{"compound": "Au3 Mn2 Pd1", "space_group": "Cmmm", "system": "Au_Pd[0] defect, 36-atom cell, from the pure elements", "method": "r2SCAN+rVV10", "remark": "doubtful: it includes the strain energy of another functional's geometry", "defect formation enthalpy ΔHf [eV]": 0.52}
{"compound": "Au1 In1 Lu1", "space_group": "P-62m", "system": "(10-10) surface, 6.7 Å film", "method": "DFT-r2SCAN", "surface energy σ [J m-2]": 1.38}
{"compound": "Al2 Rh1", "space_group": "P-62m", "system": "Pd_Rh defect (site 1 of 2), 16.7% Pd", "method": "optB88-vdW", "mean density of states in a window of roughly ±0.4 eV centred on EF [states/eV per atom]": 0.280}
{"compound": "Al1 Ba1 F1 Ge1", "space_group": "P4/nmm", "system": "Cu_i[0] defect, 32-atom cell", "method": "DFT-r2SCAN", "maximum host-atom displacement [angstrom]": 0.442}
{"compound": "Cs2 I6 Po1", "space_group": "Fm-3m", "method": "DFT-HSE06", "calculated widest DOS gap near the Fermi level EF [eV]": 2.385, "calculated energy gap between occupied and unoccupied states [eV]": 2.385}
{"compound": "HBiSe2O6", "space_group": "Cmc21", "method": "PBEsol+D3(BJ)", "direction-averaged hole mass mh (harmonic mean) [m_e]": 1.931}
{"compound": "Au3 La3 Pd2", "space_group": "Cmcm", "system": "(010) surface, 10.5 Å film", "method": "WC", "mean density of states in a window of roughly ±0.2 eV centred on EF [states/eV per atom]": 0.718}
{"compound": "Ag3 Au1 Cs2 Rb2 S2 Se2", "space_group": "P1", "method": "r2SCAN0", "remark": "doubtful: it includes the strain energy of another functional's geometry", "alloy formation enthalpy from the Amm2 parent compounds CsRbAg2SSe and CsRbAu2SSe [meV atom⁻¹]": -4.410}
{"compound": "ordered Ga0.6Al0.4Sb", "space_group": "C2", "system": "(100) surface, 4.8 Å film", "method": "PET-MAD-S 1.6+D3(BJ) (machine-learned potential)", "surface energy σ [J m-2]": 1.02}
{"compound": "Pt4 Rh7 Ru1", "space_group": "P-3m1", "method": "DFT-PBEsol", "mean density of states in a window of roughly ±0.4 eV centred on EF [states/eV per atom]": 1.419, "Hill shear modulus [GPa]": 141.6, "Young's modulus (Voigt–Reuss–Hill average) [GPa]": 366.5, "elastic modulus C11 [GPa]": 509.0, "elastic modulus C12 [GPa]": 207.1, "elastic modulus C13 [GPa]": 177.3}
{"compound": "As1 Cs2 F5", "space_group": "I4mm", "method": "SevenNet-0+D3(BJ) (machine-learned potential)", "atomic volume [Å³ per atom]": 23.6}
{"compound": "KCuSe", "space_group": "P63/mmc", "system": "neutral K interstitial, 24-atom cell", "method": "DFT-HSE06", "remark": "doubtful", "total spin moment per cell [μB]": 0.000, "maximum site-projected spin moment [μB]": 0.000}
{"compound": "As1 Mn1 Ru2", "space_group": "Fm-3m", "system": "V_Ru[0] defect, 32-atom cell, from the pure elements", "method": "DFT-PBEsol", "defect formation enthalpy ΔHf [eV]": 0.07}
{"compound": "Mg3Ga", "system": "(111) film, about 12 Å thick, with In for the outermost Ga", "method": "HISS", "vacuum work function [eV]": 3.80}
{"compound": "Ge1 La8 Se7", "space_group": "I4/mmm", "method": "r2SCAN+rVV10", "mean density of states in a window of roughly ±0.4 eV centred on EF [states/eV per atom]": 0.520}
{"compound": "SiTe", "space_group": "R-3m", "system": "sheet, 2 layers", "method": "rev-vdW-DF2", "remark": "doubtful", "vacuum work function [eV]": 4.05}